* Ca2FeAgN (P4/mmm): DFT (r2SCAN) spectral extent of optical hyperbolicity 0.00 eV, average interband contribution to Im(ε) in the 800–2500 nm range 10
* Sc4MgAg3 (Pmmm): DFT (r2SCAN) spectral extent of optical hyperbolicity 0.00 eV, average interband contribution to Im(ε) in the 800–2500 nm range 25